Simulation summary

Task: estimate the r²SCAN result for TlUOsO6 (thallium uranium osmium oxide) (space group Imma, #74).
Answer: sizes of spin moments (with spin-orbit coupling, Os) 0.95 μB

Q: What does r²SCAN give for the Sc-Hf-Zr compound Sc9HfZr2 (space group P4/mmm, #123)?
A: The sizes of spin moments (with spin-orbit coupling, Hf) is 0.50 μB.